Formula & Case & Theory & Remark & Mean length of the stretching bonds [Å] & Cartesian force constant between the bond's two atoms (along the bond) [eV/Å²] & Hydrogen-bond length from H to N [Å] \\
\hline
α-cristobalite SiO2(101) with 4.9 single silanols per nm² & band of the O-H stretch of hydrogen-bonded OH bonded to Ge (the lower in wavenumber of 2 such; one mode per cell) at the reacting site after the step Ge-O-H* + Hf(NMe2)4 → Ge-O-Hf(NMe2)3* + HNMe2 (earlier: GeCl4 binds at O-H and loses Cl as HCl, then H2O replaces the grafted group's Cl with OH, releasing HCl (three times)), 1.6 nm² cell & r2SCAN+rVV10 & the product may have lower forms & 0.994 & 35.4 & 1.95 \\